DFT results

HSE06-D3(BJ)//r²SCAN+rVV10 run on Si(100)-(2×1):OH,H (one pair per dimer, OH confined to one side of the dimer row), reaction O-H* + MoOCl4 → O-MoOCl3* + HCl, 1.18 nm² of surface per supercell (remark: not checked against measurements; other bonds change too) finished: reaction energy from the separated reactants to the adsorbed products = -3.09 eV, overall reaction energy, separated reactants to separated products = -2.76 eV, E_des of the gaseous product = 0.32 eV
RPBE//r²SCAN+rVV10 run on bare TiC(100), reaction Hf(NMe2)4 → Hf(NMe2)3* + NMe2* (Hf(NMe2)4 = tetrakis(dimethylamido)hafnium), 1.21 nm² cell (remark: not checked against measurements) finished: ΔE_rxn (separated reactants → adsorbed products, surface annealed) = 1.26 eV
ωB97M-V//r²SCAN+rVV10 run on amorphous HfO2 with 6.7×10¹⁴ OH/cm², reaction C11H19O2* + H2O → Hthd + OH* at a full inhibitor layer of 2,2,6,6-tetramethyl-3,5-heptanedione (enol) (bound by Hthd + OH* → C11H19O2* + H2O; 1.7 per nm²), 1.19 nm² of surface per supercell (remark: r2SCAN+rVV10 missed its lab check on layers' densities and losses; one patch of a glass that a learned potential made) finished: reaction energy from the separated reactants to the adsorbed products = 0.66 eV, overall reaction energy, separated reactants to separated products = 1.37 eV, E_des of the gaseous product = 0.71 eV
r²SCAN+rVV10 run on Ru(0001) (clean surface), reaction Ru(tmm)(CO)3 → C7H5O3Ru* + H* (by C-H scission; Ru(tmm)(CO)3 = tricarbonyl(trimethylenemethane)ruthenium) at a full inhibitor layer of (tert-butyl)(dimethylamino)dimethylsilane (bound by SiMe2(tBu)(NMe2) → SiC8H20N* + ½ H2; 1.9 per nm²), 1.57 nm² of surface per supercell (remark: not checked against measurements; the inhibitors move aside, over an unknown barrier) finished: reaction energy from the separated reactants to the adsorbed products = -0.27 eV
r²SCAN+rVV10 run on amorphous TiO2 with 4.1 OH per nm², carrying the product of O-H* + Ru(chd)(CO)3 → O-Ru(CO)3(chd·H)*, reaction Ru(CO)3(chd·H)* + H2 → Ru(CO)2(chd·H)(H2)* + CO, 1.46 nm² of surface per supercell (remark: not checked against measurements; one patch of a glass that a learned potential made) finished: reaction energy from the separated reactants to the adsorbed products = 0.87 eV, overall reaction energy, separated reactants to separated products = 1.04 eV, E_des of the gaseous product = 0.17 eV
r²SCAN+rVV10 run on clean TiN(100), reaction AlHMe2 → C2H6Al* + H* (by C-H scission, on the surface's metal atoms; AlHMe2 = hydridodimethylaluminium) at a full inhibitor layer of butanethiol (bound by BuSH → C4H9S* + ½ H2; 5.6 per nm²), less one molecule per cell,, 1.78 nm² of surface per supercell (remark: not checked against measurements; other bonds change too; the inhibitors move aside, over an unknown barrier; the reference layer relaxed to a lower form) finished: reaction energy from the separated reactants to the adsorbed products = -0.18 eV
HSE06-D3(BJ)//r²SCAN+rVV10 run on amorphous WO3 with 4.1 OH per nm² (a model of tungsten's native oxide), reaction O-H* + MoO2Cl2 → O-MoO2Cl* + HCl at a full inhibitor layer of trimethoxy(propyl)silane (bound by Si(nPr)(OMe)3 + H* → SiC5H13O2* + CH4O; 2.0 per nm²), 1.46 nm² cell (remark: not checked against measurements; a product has no bond to the surface, and might desorb; a surface atom is drawn up, over an unknown barrier; one patch of a glass that a learned potential made) finished: reaction energy from the separated reactants to the adsorbed products = -0.01 eV
r²SCAN+rVV10 run on W(110) (clean surface), reaction Si2Cl6 → Si(SiCl3)Cl2* + Cl* at a full inhibitor layer of butanethiol (bound by BuSH → C4H9S* + ½ H2; 6.1 per nm²), less one molecule per cell,, 1.48 nm² of surface per supercell (remark: not checked against measurements; other bonds change too; the reference layer relaxed to a lower form) finished: reaction energy from the separated reactants to the adsorbed products = -0.70 eV
rev-vdW-DF2//r²SCAN+rVV10 run on Cu(111) (clean surface), reaction RuO4 → RuO4* (between the inhibitors) at a full inhibitor layer of butyltrihydroxysilane (bound by Si(nBu)(OH)3 → SiC4H11O3* + ½ H2; 5.4 per nm²), less one molecule per cell,, 1.48 nm² of surface per supercell (remark: not checked against measurements; the inhibitors move aside, over an unknown barrier; the reference layer relaxed to a lower form) finished: reaction energy from the separated reactants to the adsorbed products = -1.04 eV
optB88-vdW//r²SCAN+rVV10 run on Mo(110) (clean surface), reaction ZnEt2 → C4H9Zn* + H* (by C-H scission; ZnEt2 = diethylzinc) at a full inhibitor layer of butanethiol (bound by BuSH → C4H9S* + ½ H2; 5.9 per nm²), less one molecule per cell,, 1.54 nm² of surface per supercell (remark: not checked against measurements; other bonds change too) finished: reaction energy from the separated reactants to the adsorbed products = -1.34 eV
optB88-vdW//r²SCAN+rVV10 run on pristine cubic TaN(100), distorted, reaction Hf(OiPr)4 → Hf(OiPr)3* + OiPr* (Hf(OiPr)4 = tetraisopropoxohafnium), 1.54 nm² of surface per supercell (remark: not checked against measurements; a structure isn't fully relaxed; its electronic state is in doubt; the ideal slab's distortion is peculiar to this cell) finished: reaction energy from the separated reactants to the adsorbed products = -3.64 eV
optB88-vdW//r²SCAN+rVV10 run on a-Si3N4 surface bearing 4.3 NH2 groups and 4.3 NH groups per nm², reaction [C6H5O]* + Ru(tmm)(CO)3 → [C6H5O]Ru(tmm)(CO)2* + CO (Ru(tmm)(CO)3 = tricarbonyl(trimethylenemethane)ruthenium) at a full inhibitor layer of phenol (bound by phenol → C6H5O* + H*; 1.7 per nm²), less one molecule per cell,, 1.16 nm² of surface per supercell (remark: not checked against measurements; its edge-sharing tetrahedra may be unusually reactive; one patch of a glass that a learned potential made; the slab has a lower form) finished: reaction energy from the separated reactants to the adsorbed products = 0.72 eV, overall reaction energy, separated reactants to separated products = 1.07 eV
rev-vdW-DF2//r²SCAN+rVV10 run on amorphous SiO2 with 4.1 OH per nm², carrying the product of O-H* + MoCp2H2 → O-MoH(C5H5)2* + H2, reaction MoH(C5H5)2* + H2 → MoH2(C5H5)2* + H* (with that H on an atom that held the fragment, and then MoC10H12 leaves to the gas), 1.45 nm² cell (remark: not checked against measurements; one patch of a glass that a learned potential made; the precursor's own reaction is doubtful; the slab has a lower form) finished: reaction energy from the separated reactants to the adsorbed products = -0.24 eV, overall reaction energy, separated reactants to separated products = 0.86 eV, E_des of the gaseous product = 1.10 eV
rev-vdW-DF2//r²SCAN+rVV10 run on Co(0001), with a full layer of H in fcc hollows, reaction Mo(CO)6 → Mo(CO)5* + CO*, 0.84 nm² cell (remark: not checked against measurements) finished: reaction energy from the separated reactants to the adsorbed products = 0.17 eV
r²SCAN+rVV10 run on amorphous InGaZnO4 with 6.9×10¹⁴ OH/cm², reaction O-H* + Ru(EtCp)2 → O-Ru(EtCp)* + EtCpH (Ru(EtCp)2 = bis(ethylcyclopentadienyl)ruthenium) at a full inhibitor layer of aniline (bound by aniline + OH* → C6H6N* + H2O; 4.3 per nm²), 1.16 nm² of surface per supercell (remark: not checked against measurements; one patch of a glass that a learned potential made; the slab has a lower form) finished: reaction energy from the separated reactants to the adsorbed products = 2.98 eV, overall reaction energy, separated reactants to separated products = 2.75 eV
optB88-vdW//r²SCAN+rVV10 run on bare Pt(111), reaction C2H3O2* → C2H2O + HO* at a full inhibitor layer of acetic acid (bound by AcOH → C2H3O2* + ½ H2; 7.2 per nm²), 1.67 nm² cell (remark: r2SCAN+rVV10 missed its lab check on layers' densities and losses; other bonds change too; the products may lie far above their lowest places) finished: reaction energy before product desorption = 1.78 eV